compound & system & functional & closest Cu-Rh separation at the solute atom [angstrom] & net atomic charge of the Cu solute (Bader) [e] & Voronoi cell volume of the Cu solute [Å³] \\
\hline
Cu in the symmetric tilt Σ3(112)/[1-10] GB of fcc Rh & ground-state solute position, one solute per 0.71 nm² of boundary & r2SCAN & 2.57 & 0.20 & 13.6 \\